Calculated properties

α-cristobalite SiO₂(101) with 4.9 single Si-OH groups per nm², reaction La-O-H* + Hf(NMe2)4 → La-O-Hf(NMe2)3* + HNMe2 (next cycle's ligand exchange; following O-H* + LaCp3 → O-La(C5H5)2* + CpH and then O-La(C5H5)2* + H2O → O-La(C5H5)(OH)* + CpH and then O-La(C5H5)(OH)* + H2O → O-La(OH)2* + CpH; the grafted La is bonded to two O and two OH of the surface), surface supercell of 1.63 nm² by r2SCAN+rVV10 -> Bader charge of the reacting O atom at the transition state -1.31 e, Bader charge of the reacting H atom at the transition state 0.56 e, Bader charge of the reacting Hf atom at the transition state 2.48 e, Bader charge of the reacting N atom at the transition state -1.24 e